Computed values

We ran HSE06 on K₃F₂Cl [P3̄m1, trigonal] and found that its D_calc is 2.283 g/cm³, its average nearest-neighbor distance is 2.803 Å, its a is 4.012 Å, its c-axis length is 9.952 Å and its mean bond length between the K site and its 6 nearest neighbours is 2.856 Å.
We ran HSE06 on SrO₂ [Cmcm, orthorhombic] (ε = -3% along [100], all other strain components zero) and found that its calculated Eg is 4.5 eV.
We ran r2SCAN+D4 on ordered InBr₂.₅Cl₀.₅ [P1, triclinic] and found that its electron band mass is 0.43 m_0.
We ran r2SCAN on Zr5CN4 [P-6m2] and found that its phonon-limited in-plane resistivity ρab at room temperature is 118.4 μΩ-cm, its ρc (phonon-limited, 300 K) is 64.40 μΩ-cm, its electron-phonon coupling strength λ is 1.073 and its average distance an electron travels between collisions at room temperature is 1.805 nm.